Simulation summary

Zr<sub>2</sub>Co<sub>2</sub>Al (P4/mbm, tetragonal); PBEsol; electronic DOS in a window of about ±0.2 eV centered on the Fermi energy 0.978 states/eV per atom; Hill shear modulus 51.50 GPa; Hill-averaged Young's modulus 139.0 GPa; single-crystal elastic constant C11 206.6 GPa; single-crystal elastic constant C12 122.1 GPa; single-crystal elastic constant C13 134.0 GPa
InAl<sub>4</sub>Sb<sub>5</sub> (I-4m2, tetragonal), neutral missing Sb atom (site 3 of 3), calculated in a cell of 30 atoms; SOGGA (remark: doubtful); total spin magnetic moment of the cell 0.499 Bohr magnetons; largest local magnetic moment (spin contribution) 0.029 Bohr magnetons
TiMnS4 (P2/m), sheet, 2 layers; r²SCAN+rVV10; IP 5.91 eV
Y<sub>2</sub>Pt<sub>5</sub>Si<sub>2</sub> (P4/mmm, tetragonal), Ca atom occupying an Y lattice site (12-fold site), 1 in every 8 substituted; PBEsol; electronic DOS in a window of about ±0.4 eV centered on the Fermi energy 0.384 states/eV per atom
Mg<sub>3</sub>Y<sub>3</sub>IrAgCu (P3, trigonal), neutral Cu on the Mg site, 27-atom cell, chemical potentials of the pure elements; r²SCAN+SOC (remark: doubtful: it includes the strain energy of another functional's geometry); formation energy E<sub>f</sub> 0.41 eV
BaSrLa<sub>2</sub>F<sub>10</sub> (I4/mmm, tetragonal); SevenNet-l3i5 (machine-learned potential) (remark: doubtful: the cell and its end members may not have kept one structure); ΔE<sub>mix</sub> vs. P4/mmm BaLaF<sub>5</sub> and P4/mmm SrLaF<sub>5</sub> 3.856 meV/atom
Zr<sub>6</sub>NbMoC<sub>8</sub> (C2/m, monoclinic), P atom occupying a C lattice site (site 2 of 4), 1 in every 24 substituted; PBEsol (remark: doubtful: the cells may differ in a second way, such as a distortion that only some of them made, so their differences needn't come from the stated change); substitution energy E<sub>sub</sub> 0.17 eV
AuAsTe (Pnma, orthorhombic); SevenNet-l3i5 (machine-learned potential); formation energy from the elements -0.01 eV/atom
Ni<sub>5</sub>CuAl<sub>4</sub> (P4/mmm, tetragonal), (110) facet, 4.1 Å thick; PBEsol; surface energy σ 1.85 J/m²
In<sub>2</sub>AsSb (Pmc2<sub>1</sub>, orthorhombic), (110) facet, 3.9 Å thick; HSE06; electron affinity χ 3.43 eV
InSb<sub>5</sub>Te<sub>9</sub> (Cm, monoclinic), Br atom occupying a Te lattice site (site 4 of 9), dopant: Br, 5.56%; rVV10; electronic DOS in a window of about ±0.4 eV centered on the Fermi energy 0.234 states/eV per atom
Ge<sub>2</sub>Te<sub>2</sub>S (Cmc2<sub>1</sub>, orthorhombic), (100) facet, 7.7 Å thick; PBEsol; electronic DOS in a window of about ±0.2 eV centered on the Fermi energy 0.420 states/eV per atom
monoclinic NbTe2 (C2/m), Na substituting for Nb (site 2 of 2), 1 in 9; r²SCAN; lattice constant a 14.95 Å; b-axis lattice constant 3.776 Å; c lattice constant 9.546 Å; average bond length at the dopant site (6 nearest neighbors) 3.007 Å; relative variation of the volume per atom 1.218 %
Ni<sub>6</sub>Zn<sub>2</sub>Ge (P-62m, hexagonal), neutral missing Ni atom (13-fold site), calculated in a cell of 27 atoms; r²SCAN+rVV10; electronic DOS in a window of about ±0.4 eV centered on the Fermi energy 0.824 states/eV per atom
Fe13Co2Ni (P4/mmm), Pd substituting for Co (site 1 of 2), 1 in 4; r²SCAN+rVV10 (remark: doubtful: it includes the strain energy of another functional's geometry); substitution energy E<sub>sub</sub> 0.47 eV
Cd<sub>4</sub>Zn<sub>4</sub>S<sub>7</sub>Se (P3m1, trigonal), In atom occupying a Zn lattice site (site 3 of 4), 1 in every 12 substituted; HSE06 (remark: doubtful); total spin magnetic moment of the cell 0.500 Bohr magnetons; largest local magnetic moment (spin contribution) 0.187 Bohr magnetons